Simulation summary

monolayer-F-covered 4H-SiC(000-1), one F per top-layer C atom, etch step (*Si)3CF + F(g) → (*Si)2CF2 + *Si• (F• breaking the C-Si back bond, from the C side), surface unit cell of 0.98 nm² / HSE06-D3(BJ)//r2SCAN+rVV10 (remark: not checked against measurements; a ligand bridges two atoms, which the equation doesn't show; on the hexagonally stacked one of this polytype's two terraces) / reaction energy from the separated reactants to the product 0.07 eV
5-layer stack of InSe in AbbA CaaC BccB CaaC AbbA stacking, site letters run upward through the stack, cations lowercase and anions uppercase / HSE06 on r2SCAN+rVV10 geometries (remark: not checked against measurements) / change in average atomic-site electrostatic potential from layer 1 to layer 2 (numbered from the bottom up) 13.3 mV / change in average atomic-site electrostatic potential from layer 2 to layer 3 (numbered from the bottom up) 1.0 mV / change in average atomic-site electrostatic potential from layer 3 to layer 4 (numbered from the bottom up) -0.9 mV / change in average atomic-site electrostatic potential from layer 4 to layer 5 (numbered from the bottom up) -13.3 mV
non-crystalline In-Ga oxide of metal composition In:Ga = 2:1, O atom (bonded to 2 In and 1 Ga; 2.65 Å from the defect) at an O vacancy (charge +2; the missing O was bonded to 1 In and 2 Ga; nearest metals Ga at 2.1 Å, In at 2.2 Å, Ga at 2.6 Å, Ga at 2.8 Å and In at 3.6 Å) / HSE06 on r2SCAN geometries (remark: such values missed their lab check; a learned potential made the glass; includes a lasting rearrangement of the glass; the sign means little, as η is near 1) / C_Q (e²qQ/h) of ¹⁷O 5.01 MHz
pristine W(110), surface W atom (bonded to H and 10 W, and to Si of the adsorbate; level with the adsorbate-free surface's top heavy atom; one of 2 alike) beside intact adsorbed SiH2I2, θ = 0.88 nm⁻² / RPBE ΔSCF on r2SCAN+rVV10 geometries (remark: its lab check passed, but had no case like this; at best metastable, as a reacted form is lower) / BE(W 4f7/2) relative to the Fermi edge with single-line experimental calibration 31.07 eV / W 4f7/2 core-level shift with respect to the substrate line -0.32 eV
Si0.5Ge0.5(100)-2×1 with 1 ML of Cl (one on every dimer atom), I atom (in H2ISi; bonded to Si) of reacted SiH2I2 (split into ClH2ISi (with Cl from the slab, with no bond to the surface) and I (on Ge)), θ = 0.82 nm⁻² / r2SCAN ΔSCF on r2SCAN+rVV10 geometries (remark: its lab check passed, but had no case like this; one random arrangement of the alloy; other products may be lower) / BE(I 3d5/2) relative to E_vac of the surface prior to adsorption (single-line experimental calibration) 625.71 eV
isolated phosphorus atom adsorbed on pristine monoclinic HfO2(-111) / transition-state theory on rev-vdW-DF2 with r2SCAN+rVV10's prefactor (remark: the same calculation in r2SCAN+rVV10 missed its lab check on barriers) / hopping rate per path in the easiest direction at 25 °C 9.6e-08 s⁻¹ / hopping rate per path in the easiest direction at 100 °C 0.00086 s⁻¹ / hopping rate per path in the easiest direction at 250 °C 28 s⁻¹ / hopping rate per path in the easiest direction at 400 °C 8800 s⁻¹
Si–O bond cleavage in SiF3-OSn(OH)3 (tin silicate cluster model) by H3PO4 in aqueous solution, associative attack at 1 molar etchant, with 3 more water molecules included explicitly / r2SCAN-D4/SMD//B3LYP-D4 (remark: this method missed its lab check; in ωB97M-V/SMD it lies below a neighboring minimum, so is no barrier from that side; includes the metal's uptake of water; the metal may hold too few waters; forms with a further bridge, which can be much lower, were left out) / G_rel of the 4th TS (H transfer, 25 °C, zero at separated reactants) -52.2 kJ/mol
N2H4(ads) → NH2NH(ads) + H(ads) on Ir(211) at a CH2CHCH2 precoverage of 1.8 nm⁻², 1.09 nm² surface supercell / rev-vdW-DF2 (remark: this method missed its lab check on clean surfaces' barriers) / activation energy from the adsorbed reactant 0.55 eV / ETS − E(separately adsorbed products) 1.26 eV / change in apparent activation energy relative to the clean surface, both measured from the gas phase 0.39 eV
GaN, palladium-for-gallium substitution, charge +1, spin 1, about C3v symmetry, nucleus: Pd with 4 N at 1.97 to 2.06 Å, part of the defect and with the most spin / PBEsol on HSE06 geometries / ∫(ρ↑ − ρ↓) dV over the atom's Voronoi cell 0.763 electrons
initially bare CoSi2(111), ending in a Si-Co-Si trilayer, after adsorbing 24.6 O per nm², removal of one surface atom as CoO(g), 1.10 nm² cell / rev-vdW-DF2//r2SCAN+rVV10 (remark: not checked against measurements; a rebuilt layer, which a real surface needn't reach; an upper bound; the slab may be too thin) / lowest-energy removal cost among the sites examined, any ligands taken off the surface 8.03 eV
the reaction HCN* → CN* + H* on Al/Ru-terminated RuAl(110) / r2SCAN+rVV10//rev-vdW-DF2 (remark: not checked against measurements; the slab's lower magnetic state isn't used) / ΔE of reaction with adsorbates at infinite separation 0.06 eV
abstraction reaction RuCl4 + CH3 → RuCl3 + CH3Cl in the gas phase / transition-state theory with Eckart tunneling on PBE0-D3(BJ)//ωB97X-D3(BJ) (remark: not checked against measurements; a ground state's spin is unsure; needs a change of spin, so may be far slower; another path, which needs no crossing of spins, may set the rate; overstated, as the saddle lies below the reactants) / log10 of the second-order rate constant (cm^3 molecule^-1 s^-1) for the S = 3/2 pathway at 100 °C in the infinite-pressure limit -9.2 / log10 of the second-order rate constant (cm^3 molecule^-1 s^-1) for the S = 3/2 pathway at 200 °C in the infinite-pressure limit -9.2 / log10 of the second-order rate constant (cm^3 molecule^-1 s^-1) for the S = 3/2 pathway at 300 °C in the infinite-pressure limit -9.2 / log10 of the second-order rate constant (cm^3 molecule^-1 s^-1) for the S = 3/2 pathway at 400 °C in the infinite-pressure limit -9.3